Calculated properties

- monolayer MoTe₂ with an adsorbed Co_2 cluster, lowest-lying isomer found, unreacted with the support: HSE06+D3(BJ)//r2SCAN+rVV10 (remark: the same calculation in r2SCAN+rVV10 missed its lab check; an atom lies within the surface; a much lower form may have been missed; rests on an intact structure that is metastable against reacting with the surface; the flat form isn't level) energy released per atom on forming the adsorbed cluster from free gas-phase atoms (positive if exothermic) 2.14 eV
- Mn_5 on bare Si(100)-p(2×2) featuring buckled surface dimers, no passivation, lowest-lying isomer found, unreacted with the support: DFT-PBEsol (remark: the same calculation in r2SCAN+rVV10 missed its lab check; an atom lies within the surface; the flat form isn't level) energy released per atom on forming the adsorbed cluster from free gas-phase atoms (positive if exothermic) 3.67 eV
- 2-atom Co cluster on H-covered Ge(100)-(2×1), each dimer atom bearing one H, lowest-energy structure found, surface reactions included: r2SCAN+rVV10 (remark: this method missed its lab check; it reacts with the surface, and a lower structure may well be missing) energy released per atom on forming the adsorbed cluster from free gas-phase atoms (positive if exothermic) 3.18 eV
- Nb_5 cluster adsorbed on the α-cristobalite SiO₂(101) surface at a coverage of 4.9 single silanols/nm², lowest-lying isomer found, unreacted with the support: rev-vdW-DF2 (remark: the same calculation in r2SCAN+rVV10 missed its lab check; may include a change of the surface itself; rests on an intact structure that is metastable against reacting with the surface; the program warned about an electronic state) energy released per atom on forming the adsorbed cluster from free gas-phase atoms (positive if exothermic) 4.61 eV
- adsorbed niobium cluster of 4 atoms on clean monoclinic HfO₂(-111), lowest-lying isomer found, unreacted with the support: rev-vdW-DF2 (remark: the same calculation in r2SCAN+rVV10 missed its lab check; the program warned about an electronic state) energy released per atom on forming the adsorbed cluster from free gas-phase atoms (positive if exothermic) 5.27 eV